Computed values

HISS run on beta-Ga2O3 (C2/m), Ni on Ga's site, on the Ga site with 6 O neighbours at a mean 2.00 Å, net spin 1 μB at charge 0 and 2 μB at charge -1 (remark: a lower electronic state was found; such values missed their lab check) finished: photoluminescence linewidth at 0 K for recombination of a conduction-band electron with the defect in charge state 0 = 0.65 eV
hybrid DFT (HSE06) run on 4H-SiC (P63mc), Mo on Si's site, on the quasi-cubic site of Si, net spin 1 μB at charge +1 and 2 μB at charge 0 (remark: such values missed their lab check) finished: photoluminescence linewidth at 0 K for recombination of a conduction-band electron with the defect in charge state +1 = 0.39 eV, photoluminescence linewidth at 0 K for recombination of a valence-band hole with the defect in charge state 0 = 0.40 eV
hybrid DFT (HSE06) run on β-Si3N4 (P63/m), Mg on Si's site, net spin 1 μB at charge -1 and 0 μB at charge -2 (remark: such values missed their lab check) finished: photoluminescence linewidth at 0 K for recombination of a conduction-band electron with the defect in charge state -1 = 0.67 eV
DD-r2SCAN run on alpha-aluminum(III) oxide (R-3c), Al-site Pd, spin-polarized, total moment 2 μB at charge state -1 and 1 μB at charge state -2 (remark: such values missed their lab check) finished: photoluminescence linewidth at 0 K for recombination of a conduction-band electron with the defect in charge state -1 = 0.69 eV, photoluminescence linewidth at 0 K for recombination of a valence-band hole with the defect in charge state -2 = 0.68 eV
DD-r2SCAN run on monoclinic HfO2 (P21/c), interstitial Au, net spin 1 μB at charge +2 and 0 μB at charge +1 (remark: one charge is never the lowest (negative U); one vibration describes it poorly; the host also self-traps holes; such values missed their lab check) finished: photoluminescence linewidth at 0 K for recombination of a valence-band hole with the defect in charge state +1 = 0.38 eV
DFT (r2SCAN) run on monoclinic zirconium(IV) oxide, Zr-site Co, spin-polarized, total moment 5 μB at charge state 0 and 4 μB at charge state -1 (remark: the spin is unsure; such values missed their lab check) finished: photoluminescence linewidth at 0 K for recombination of a conduction-band electron with the defect in charge state 0 = 0.47 eV
DFT (r2SCAN) run on Ge (germanium), F interstitial defect next to a vacancy, spin-polarized, total moment 2 μB at charge state -1 and 1 μB at charge state -2 (remark: the spin is unsure; a lower electronic state was found; such values missed their lab check) finished: photoluminescence linewidth at 0 K for recombination of a valence-band hole with the defect in charge state -2 = 0.05 eV
HISS run on zinc-blende SiGe (F-43m), Hg on Si's site, an ordered alloy, net spin 3 μB at charge +1 and 2 μB at charge 0 (remark: the spin is unsure; such values missed their lab check) finished: photoluminescence linewidth at 0 K for recombination of a conduction-band electron with the defect in charge state +1 = 0.11 eV
HISS run on HfZrO4 (hafnium zirconate) (Pc), Hf-site Pt, net spin moment: 0 μB for charge -2, 1 μB for charge -3, metastable defect configuration for charge -3 (remark: one charge is never the lowest (negative U); the host also self-traps holes; such values missed their lab check) finished: photoluminescence linewidth at 0 K for recombination of a valence-band hole with the defect in charge state -3 = 0.65 eV
HISS run on wurtzite AlN (P63mc), vacancy of N, net spin 1 μB at charge 0 and 0 μB at charge -1 (remark: the spin is unsure; such values missed their lab check) finished: photoluminescence linewidth at 0 K for recombination of a valence-band hole with the defect in charge state -1 = 0.57 eV
DD-r2SCAN run on InGaZnO4 (indium gallium zinc oxide) (P2/m), Ga-site Au, ordered cations, spin moment of 1 μB in the +1 charge state and 0 μB in the 0 charge state (remark: such values missed their lab check) finished: photoluminescence linewidth at 0 K for recombination of a conduction-band electron with the defect in charge state +1 = 0.45 eV
hybrid DFT (HSE06) run on wurtzite GaN (P63mc), Ni on Ga's site, net spin 3 μB at charge 0 and 2 μB at charge -1 (remark: such values missed their lab check) finished: photoluminescence linewidth at 0 K for recombination of a conduction-band electron with the defect in charge state 0 = 0.45 eV, photoluminescence linewidth at 0 K for recombination of a valence-band hole with the defect in charge state -1 = 0.43 eV
DD-r2SCAN run on GaAs (gallium monoarsenide), Ga-site Mn, spin-polarized, total moment 4 μB at charge state 0 and 5 μB at charge state -1 (remark: depends on the cell's size; such values missed their lab check) finished: photoluminescence linewidth at 0 K for recombination of a conduction-band electron with the defect in charge state 0 = 0.08 eV, photoluminescence linewidth at 0 K for recombination of a valence-band hole with the defect in charge state -1 = 0.07 eV
HISS run on Si (elemental silicon), Mn interstitial defect, spin-polarized, total moment 5 μB at charge state +2 and 4 μB at charge state +1 (remark: such values missed their lab check) finished: photoluminescence linewidth at 0 K for recombination of a valence-band hole with the defect in charge state +1 = 0.13 eV
hybrid DFT (HSE06) run on sinoite (disilicon dinitride oxide), O vacancy, spin-polarized, total moment 1 μB at charge state -1 and 0 μB at charge state -2 (remark: a lower electronic state was found; such values missed their lab check) finished: photoluminescence linewidth at 0 K for recombination of a valence-band hole with the defect in charge state -2 = 0.73 eV
hybrid DFT (HSE06) run on diamond (carbon), substitutional As atom, spin-polarized, total moment 0 μB at charge state +1 and 1 μB at charge state 0 (remark: such values missed their lab check) finished: photoluminescence linewidth at 0 K for recombination of a valence-band hole with the defect in charge state 0 = 0.24 eV
HISS run on α-quartz silicon(IV) oxide, K interstitial defect, net spin moment: 1 μB for charge 0, 0 μB for charge -1, metastable defect configuration for charge 0 (remark: one charge is never the lowest (negative U); such values missed their lab check) finished: photoluminescence linewidth at 0 K for recombination of a valence-band hole with the defect in charge state -1 = 0.70 eV